formula & symmetry & system & functional & result \\
\hline
WRu₃ & P6₃/mmc & dilute solid solution of chromium & DFT-r2SCAN & enthalpy of solution of Cr substituting for W 0.59 eV; ΔH_sol(Cr on W site) at saturation 0.59 eV; change in supercell volume on replacing one tungsten atom with chromium -2.5 Å³; Cr_W–vacancy binding energy 0.07 eV \\
tungsten & Pm3̄n & dilute solid solution of chromium & DFT-PBEsol & enthalpy of solution of Cr substituting for W 0.27 eV; ΔH_sol(Cr on W site) at saturation 0.27 eV; change in supercell volume on replacing one tungsten atom with chromium -4.3 Å³ \\